Calculated properties

B11 TiAg [P4/nmm] was studied in r2SCAN, where its Fermi-level DOS projected onto Ti 3d orbitals (per eV per Ti atom) equals 0.69 and its Fermi-level DOS projected onto Ag 4d orbitals (per eV per Ag atom) equals 0.031.